When the (011) surface of HfTi3O8 (space group P2/c) is calculated with r²SCAN+U, the ionisation energy is 7.65 eV.
We ran r²SCAN+rVV10 on the (100) surface plane of Hg2ZnS3 (space group Cmc2_1) and found that its ionisation energy is 5.99 eV.
We ran DFT (r2SCAN) on the (001) surface plane of Ruddlesden–Popper Sr3Ti2O7 (space group I4/mmm) and found that its ionisation energy is 4.03 eV.
When the (111) surface plane of Mg3P2 (space group Ia-3) is calculated with DFT (r2SCAN), the ionisation energy is 4.45 eV.
We ran DFT (r2SCAN) on the (110) surface plane of CuMn2O4 (space group I4_1/amd) and found that its ionisation energy is 4.99 eV.
We ran r²SCAN+rVV10 on the (110) surface of TlSe-type InGaSe2 (space group I4/mcm) and found that its ionisation energy is 4.67 eV.
We ran DFT (r2SCAN) on the (102) surface plane of ZnBe3Se4 (space group I-42m) and found that its ionisation energy is 6.18 eV.
When the (110) surface of In3CrF6 (space group Pnnm) is calculated with r²SCAN+U, the ionisation energy is 4.80 eV.
We ran r²SCAN+U on the (121) surface plane of TmCoO3 (space group Pnma) (non-spin-polarized) (remark: 4f levels left out) and found that its ionisation energy is 6.21 eV.
When the (001) surface of RbYMnWO6 (space group P21) is calculated with r²SCAN+U, the ionisation energy is 2.22 eV.
We ran r²SCAN+U on the (10-1) surface of Na3CrF6 (space group P21/c) and found that its ionisation energy is 5.45 eV.
We ran DFT (r2SCAN) on the (001) surface of Ba2CrO5 (space group C2/m) (no spin) and found that its ionisation energy is 5.44 eV.
We ran DFT (r2SCAN) on the (10-14) surface plane of BiAl(BO3)2 (space group R-3) and found that its ionisation energy is 6.74 eV.
When the (20-1) surface plane of Ba2Ti6O13 (space group C2/m) is calculated with DFT (r2SCAN), the ionisation energy is 2.94 eV.
When the (110) surface plane of CaMn2F6 (space group P4_2/mnm) is calculated with r²SCAN+U, the ionisation energy is 6.17 eV.
When the (310) surface plane of Bi2SiO5 (space group Cmc2_1) is calculated with r²SCAN+rVV10, the ionisation energy is 6.13 eV.